DFT (PBEsol) predicts that RuCo2Cu [Cm] (-1.5% biaxial strain in the (100) plane) has a density of states within about 0.2 eV of the Fermi energy of 1.221 states/eV per atom, an average vF of 2.431 10⁵ m/s, a spin polarization near the Fermi level of -26.72 % and a largest atomic spin magnetic moment of 1.587 Bohr magnetons.
DFT-LDA gives a sheet of HfPbSe₂Te₂ (on the lattice of HfSnSe2Te2) a density of states within about 0.2 eV of the Fermi energy of 0.401 states/eV per atom.
DFT-LDA gives NiPd [Pm3̄m, No. 221] a density of states within about 0.2 eV of the Fermi energy of 1.574 states/eV per atom, an average vF of 3.152 10⁵ m/s, a largest atomic spin magnetic moment of 0.000 Bohr magnetons and a spin polarization near the Fermi level of -53.68 %.
DFT (PBE) gives a sheet of Re2S3Se a density of states within about 0.2 eV of the Fermi energy of 0.282 states/eV per atom.
TPSS predicts that Hg2AsBr [P3m1] (on the lattice of Hg2AsCl) has a density of states within about 0.2 eV of the Fermi energy of 0.257 states/eV per atom and an average vF of 7.167 10⁵ m/s.
DFT (PBE) gives a sheet of GeIn₂S₂Te₂ a density of states within about 0.2 eV of the Fermi energy of 0.252 states/eV per atom.
optB88-vdW predicts that PdMoTe₄ [P2/m, No. 10] has a density of states within about 0.2 eV of the Fermi energy of 0.779 states/eV per atom.
DFT (PBE) predicts that Mn5FeSn2 [Amm2] (at 15 GPa) (remark: doubtful) has a density of states within about 0.2 eV of the Fermi energy of 0.661 states/eV per atom and a spin polarization near the Fermi level of 10.04 %.